Computed values

amorphous InGaZnO4 of low density (5.24 g/cm³), In atom (bonded to 4 O; 3.98 Å from the defect) at an O vacancy (charge 0; the missing O was bonded to 2 Ga and 1 Zn; nearest metals Zn at 1.5 Å, Ga at 1.5 Å, Ga at 2.6 Å, In at 3.3 Å and In at 3.8 Å) by r²SCAN (remark: such values missed their lab check, which had only other elements; a learned potential made the glass; includes a lasting rearrangement of the glass) -> nuclear quadrupole interaction constant C_Q(¹¹⁵In) 339 MHz, quadrupole asymmetry parameter η 0.63